## Si: silicon with 1 F, 3 Si and 1 H added, in charge state +2, structure efa37b
Our DFT code (PBEsol) results
E_rel (start = 0): 0.54 eV

## CsNb2S4 (P-6m2, #187)
r2SCAN meta-GGA results
remark: the magnetic order is undecided
largest local moment: 0.15 μ_B
magnetization: 0.00 T
abs((N_↑ − N_↓)/(N_↑ + N_↓)) at E_F: 36 %
energy of the lowest non-ferromagnetic order relative to the ferromagnetic state: 7 meV per magnetic atom

## SiMeEt(NCC(F)(F)F)2, 150 °C
B3LYP-D3(BJ) energies with OrbMol vibrations in transition-state theory results
log10 of the selectivity toward oxide: 9.20

## grossite (monocalcium dialuminate)
r2SCAN meta-GGA results
total magnetic moment per atom: 0.00 μ_B/atom

## Ir2PtSn3Y3 (P-62m, #189)
r2SCAN meta-GGA results
computed E_gap: 0.00 eV

## Ni2RbSe2 (I4/mmm, #139)
DFT (PBE) results
total magnetic moment per atom: 0.00 μ_B/atom

## Ga3IrSc (Pm-3m, #221)
r2SCAN meta-GGA results
total magnetic moment per atom: 0.00 μ_B/atom

## rock-salt nickel monohydride, (100) slab, non-spin-polarized
r2SCAN meta-GGA results
surface energy σ: 1.41 J/m^2

## CuAlP2S6 (P-3)
HSE06+D3 results
computed E_gap: 3.19 eV

## CsCu(OH)2 (P21/c), (010) surface
r²SCAN+rVV10 results
surface energy σ: 0.26 J/m^2

## NbGe2 (niobium digermanide) (P6222, #180), He(i) defect
r2SCAN meta-GGA results
E_b of one added He atom: -3.63 eV
relaxation volume Ω_rel of an interstitial helium atom: 11.4 Å^3
change in total magnetization of the cell upon insertion of one He atom: 0.00 μ_B

## TaS2I2 (P-1)
DD-RSH-CAM results
computed DD-RSH-CAM band gap: 2.51 eV

## Cl2S2Zr (P-1, #2)
HSE06+D3 results
total magnetic moment per atom: 0.00 μ_B/atom

## Mo6YZr2 (P-3m1, #164), (0001) slab
DFT (PBE) results
surface energy σ: 1.86 J/m^2

## Ag2BaSn2 (I4/mmm, #139)
DFT (PBE) results
computed E_gap: 0.00 eV

## Pt on BO2-ended BaZrO3 at +0% strain
Our DFT code (PBEsol) results
equivalent oxide thickness (EOT) of the dielectric dead layer: 0.343 Å of SiO₂
work of separation: 2.03 J/m^2

## Ba2BiPd (Fm-3m, #225), (110) slab
r²SCAN+rVV10 results
E_vac − E_F: 2.46 eV

## LiAgO2 (Cmme)
r2SCAN meta-GGA results
total magnetic moment per atom: 0.00 μ_B/atom

## Li-doped (10^19.3 cm⁻³) ZnTe alloyed with 10% CdTe and grown at 1000 °C with an anion share of 0.2
VASP (PBEsol) results
log₁₀ of the hole density in cm⁻³: 19.19
acceptor transition level relative to the VBM: 0.0452 eV
log10 of the solid solubility limit in atoms/cm³: 21.12
supersaturation Δμ: -0.386 eV

## AlF2H (Cc, #9)
r²SCAN+rVV10 results
total magnetic moment per atom: 0.00 μ_B/atom

## BaCa2Sb2 (Pnma)
r2SCAN meta-GGA results
formation enthalpy: -1.19 eV/atom

## GaRhSr (P4/nmm, #129)
PBEsol, harmonic results
lowest zone-centre optic phonon wavenumber calculated with PBEsol (negative when imaginary): 93 1/cm
highest Γ-point phonon frequency without LO-TO splitting (PBEsol): 233 1/cm
lowest cell-doubling zone-boundary phonon frequency from PBEsol (imaginary frequencies given as negative): 32 1/cm
most negative phonon frequency (PBEsol, 0 if no imaginary modes): 0 1/cm
maximum lattice vibrational frequency at the PBEsol level: 233 1/cm
average phonon frequency (PBEsol): 138 1/cm

## AlBeC2Sc (P2/m, #10)
HSE06 hybrid DFT results
computed E_gap: 0.63 eV

## GeS2 (germanium disulphide) (P42/nmc, #137)
r²SCAN+D4 results
total magnetic moment per atom: 0.00 μ_B/atom

## LaMg4Th (F-43m, #216)
r2SCAN meta-GGA results
mass per unit volume: 4.78 g/cm^3
energy relative to competing phases: 54 meV/atom
cohesive energy: 2.84 eV/atom
DOS at the Fermi level: 1.06 per eV per atom

## CuLa2Si2 (Cmcm, #63), (010) slab
r2SCAN meta-GGA results
E_vac − E_F: 2.25 eV

## BeKLiS2 (I-4m2, #119)
HSE06 hybrid DFT results
computed E_gap: 4.20 eV

## ordered Cs0.5Na0.5BeP (P-3m1, #164)
BEEF-vdW results
total magnetic moment per atom: 0.00 μ_B/atom

## ordered Na0.5Li0.5AlO2 (R-3m, #166)
HSE06 hybrid DFT results
atomic volume: 8.7 Å³ per atom

## ScTe3 (P21/m, #11)
rev-vdW-DF2 results
formation enthalpy: -0.71 eV/atom

## Mg2NbO6Sc (R3, #146), element: O, temperature: 1200, vacancies: 2
PET-MAD, by classical dynamics results
remark: an upper limit
log₁₀ of the oxygen self-diffusion coefficient (or its upper limit) from molecular dynamics with a universal machine-learning potential at 1200 K with 2% of O sites vacant: -7.06 cm²/s
log₁₀ of the MD-simulated 1200 K O ionic conductivity σ (O vacancy fraction 2%, universal MLIP, may be an upper limit): -1.56 S/cm

## C2NaO2 (P21/c, #14)
r2SCAN meta-GGA results
mass per unit volume: 2.17 g/cm^3
energy relative to competing phases: 259 meV/atom
cohesive energy: 5.47 eV/atom